First-principles data

Task: estimate the LAK on r²SCAN geometries result for an O atom (bonded to 1 In and 2 Ga; 3.97 Å from the defect) at an O vacancy (charge +2; the missing O was bonded to 2 In and 1 Ga; nearest metals Ga at 2.1 Å, In at 2.2 Å, In at 2.4 Å, Ga at 2.9 Å and Ga at 3.4 Å) in amorphous indium-gallium oxide (1:2 In:Ga) (remark: such values missed their lab check; a learned potential made the glass).
Answer: NQCC C_Q for ¹⁷O 4.35 MHz

Q: What does HSE06 on r²SCAN geometries give for an O atom (of a hydroxyl; neighbours Ga at 2.04 Å (which has 6 O), In at 2.32 Å (5 O), In at 2.39 Å (6 O); H at 0.971 Å; 0.97 Å from the defect) at interstitial H (charge +1; as a hydroxyl; nearest metals Ga at 2.4 Å, In at 2.6 Å, Ga at 2.9 Å, In at 2.9 Å and In at 3.1 Å) in amorphous In-Ga oxide (In:Ga = 2:1) (remark: such values missed their lab check; a learned potential made the glass)?
A: The NQCC C_Q for ¹⁷O is -6.40 MHz and the asymmetry ηQ of the quadrupole coupling tensor is 0.61.

Q: What does r2SCAN give for an O atom (bonded to 3 Ga; 3.70 Å from the defect) at interstitial H (charge -1; as H on metal; nearest metals Ga at 1.7 Å, Zn at 1.9 Å, Ga at 2.5 Å, Ga at 2.6 Å and Ga at 3.2 Å) in a-InGaZnO (In:Ga:Zn = 1:4:1) (remark: such values missed their lab check; a learned potential made the glass; usually not the lowest form at this charge)?
A: The NQCC C_Q for ¹⁷O is 5.16 MHz and the asymmetry ηQ of the quadrupole coupling tensor is 0.27.

Q: What does LAK on r²SCAN geometries give for an O atom (bonded to 2 In and 2 Zn; 2.94 Å from the defect) at interstitial H (charge +1; as a hydroxyl; nearest metals Zn at 2.3 Å, In at 2.6 Å, In at 2.7 Å, In at 2.8 Å and In at 3.0 Å) in amorphous indium-zinc oxide (2:1 In:Zn) (remark: such values missed their lab check; a learned potential made the glass)?
A: The NQCC C_Q for ¹⁷O is -2.43 MHz.